wurtzite GaN, complex formed by F at an interstitial site and In at the Ga position, charge 0, spin 1/2, about C1 symmetry, nucleus: Ga with 4 N at 1.91 to 1.94 Å, 1.91 Å from the atom with the most spin | DD-PBE0 on HSE06 geometries (remark: this charge is never the stable one) | e²qQ/h for ⁶⁹Ga: 14.5 MHz | net spin within the atom's Voronoi cell: 0.001 electrons